We ran PET-OMat-S (machine-learned potential) on AuAlSeS [P-1] and found that its atomic volume is 21.0 A^3/atom. When MgTaIr2 [P4/mmm] is calculated with DFT-LDA, the atomic volume is 15.0 A^3/atom. We ran PET-OMat-S (machine-learned potential) on CaAg₃Si₂ [P6/mmm, #191] and found that its atomic volume is 19.8 A^3/atom. When orthorhombic TiPd martensite (+1.2% (100) biaxial strain) is calculated with GGA-PBEsol (remark: without LO-TO splitting), the top zone-centre optical mode is 245 1/cm. When zinc silicon nitride [R3̄m, #166] (ε_[112̄0] = +1%, uniaxial) is calculated with HSE, the calculated electronic band gap is 3.58 eV. We ran AM05 on Pt₂AgGa [P4/mmm, #123] and found that its atomic volume is 15.1 A^3/atom. When CuInSn [F-43m] is calculated with RPA@r2SCAN, the heat of formation is -0.02 eV atom⁻¹. We ran GGA-PBEsol on YNiCdSi₂ [I4̄m2, #119] and found that its bulk elastic modulus is 117 GPa.